YMnGa [P6̄2m] was studied in PBE, where its average volume per atom equals 20.1 Å3/atom.

CdMn3O6 [R-3] was studied in r2SCAN+U, where its average volume per atom equals 10.8 Å3/atom.